Computed values

| compound | symmetry | method | result | observed |
|---|---|---|---|---|
| Ba2MnFeO6 | C2 | r2SCAN+U | density 6.15 g/cm³; signed distance to the hull of all other phases (positive above) 28 meV/atom | - |
| OsBe2 | I4/mmm | PBE | density 11.21 g/cm³; signed distance to the hull of all other phases (positive above) 161 meV/atom; cohesive energy (E_coh) 5.39 eV per atom; total density of states (TDOS) at EF 0.56 per eV per atom | - |
| Cr3CoB2 | Fmm2 | r²SCAN | density 7.26 g/cm³; signed distance to the hull of all other phases (positive above) 94 meV/atom; cohesive energy (E_coh) 4.78 eV per atom; total density of states (TDOS) at EF 0.49 per eV per atom | - |
| NaTl2LuF6 | Fm-3m | r²SCAN | density 7.17 g/cm³; signed distance to the hull of all other phases (positive above) 15 meV/atom; cohesive energy (E_coh) 4.59 eV per atom | - |
| LiFe2F7 | C2/c | PBE+U | density 2.94 g/cm³ | - |
| CsAu2As | Pnma | r²SCAN | density 7.61 g/cm³; signed distance to the hull of all other phases (positive above) -12 meV/atom; cohesive energy (E_coh) 3.06 eV per atom | - |
| Li6GdAg3 | C2/m | r²SCAN | density 4.60 g/cm³; signed distance to the hull of all other phases (positive above) 31 meV/atom; cohesive energy (E_coh) 2.32 eV per atom; total density of states (TDOS) at EF 0.40 per eV per atom | - |
| MnCo2B | Pnma | r²SCAN | density 7.82 g/cm³; signed distance to the hull of all other phases (positive above) 16 meV/atom; cohesive energy (E_coh) 4.98 eV per atom; total density of states (TDOS) at EF 0.41 per eV per atom | - |
| Tl2HgGeS4 | I-42m | r2SCAN+rVV10 | density 6.84 g/cm³; signed distance to the hull of all other phases (positive above) 7 meV/atom; cohesive energy (E_coh) 3.15 eV per atom | - |
| CuAlSnSe4 | I-4 | r2SCAN+rVV10 | density 5.07 g/cm³; signed distance to the hull of all other phases (positive above) 11 meV/atom; cohesive energy (E_coh) 3.76 eV per atom | - |
| Mn2Ni12P7 | P-6 | r²SCAN | density 7.06 g/cm³; signed distance to the hull of all other phases (positive above) 26 meV/atom; cohesive energy (E_coh) 4.63 eV per atom; total density of states (TDOS) at EF 0.47 per eV per atom | - |
| HfTi5Al3 | P-6m2 | r²SCAN | density 5.41 g/cm³; signed distance to the hull of all other phases (positive above) 29 meV/atom; cohesive energy (E_coh) 4.84 eV per atom; total density of states (TDOS) at EF 0.97 per eV per atom | - |
| Mg2InSbN4 | Pmn21 | r²SCAN | density 5.09 g/cm³; signed distance to the hull of all other phases (positive above) 7 meV/atom; cohesive energy (E_coh) 3.89 eV per atom | - |
| YF3 | Pmmn | r²SCAN | density 5.21 g/cm³ | YF3 (Pnma): density = 5.069 g/cm³ |
| KBeF3 | P212121 | PBE | density 2.22 g/cm³; signed distance to the hull of all other phases (positive above) -12 meV/atom; cohesive energy (E_coh) 4.76 eV per atom | - |
| K4GaCr2F12 | I41md | r2SCAN+U | density 3.39 g/cm³ | - |
| CsAuO | Cmcm | r2SCAN+rVV10 | density 6.58 g/cm³; signed distance to the hull of all other phases (positive above) 56 meV/atom; cohesive energy (E_coh) 3.38 eV per atom | CsAuO (tetragonal, KAgO type, I-4): density = 7.21 g/cm³ (X-ray) |
| NaPtAs | I41md | r²SCAN | density 7.65 g/cm³; cohesive energy (E_coh) 3.74 eV per atom; total density of states (TDOS) at EF 0.29 per eV per atom | - |
| BaRh2Ge2 | I4/mmm | r²SCAN | density 7.58 g/cm³; cohesive energy (E_coh) 4.96 eV per atom; total density of states (TDOS) at EF 0.22 per eV per atom | - |
| CoCl2 | I-42d | r2SCAN+rVV10 | density 3.04 g/cm³; signed distance to the hull of all other phases (positive above) 51 meV/atom; cohesive energy (E_coh) 3.56 eV per atom | CoCl2 (R-3m): cohesive energy = 3.42 eV per atom (heats of formation); CoCl2 (hexagonal, R-3m): density = 3.36 g/cm³ (298 K) |
| La2Mn2Si2N | P42/nmc | r²SCAN | density 5.37 g/cm³; cohesive energy (E_coh) 4.74 eV per atom; total density of states (TDOS) at EF 0.761 per eV per atom | - |
| LiBH4 | F-43m | PBE | density 0.72 g/cm³; signed distance to the hull of all other phases (positive above) 61 meV/atom; cohesive energy (E_coh) 3.10 eV per atom | LiBH4 (phase not stated): density = 0.66 g/cm³ (298 K, orthorhombic) |
| Cd2B2O5 | P-1 | r²SCAN | density 5.14 g/cm³; signed distance to the hull of all other phases (positive above) -5 meV/atom; cohesive energy (E_coh) 5.25 eV per atom | - |
| rhombohedral LaAlO3 | R-3c | r²SCAN | density 6.51 g/cm³; signed distance to the hull of all other phases (positive above) -70 meV/atom; cohesive energy (E_coh) 6.83 eV per atom | density = 6.51 g/cm³ (pseudocubic perovskite, single crystal, 298 K) |